Simulation summary

orthorhombic CaZnO2 [Pmmn] (+2.4% biaxial strain in the (001) plane) was studied in vdW-DF2, where its effective mass of electrons equals 0.32 m0.
Within vdW-DF3-opt2, WC-type tantalum(III) nitride is found to have a density of states within about 0.2 eV of the Fermi energy of 0.034 states/eV per atom.
Within HSE, rhombohedral InCoS2 [R-3m] (remark: doubtful: it includes the strain energy of another functional's geometry) is found to have a formation energy of -0.4 eV/atom.
cubic Cr3Pd [Pm-3n] was studied in PET-OMat-S (machine-learned potential), where its formation energy equals 0.2 eV/atom.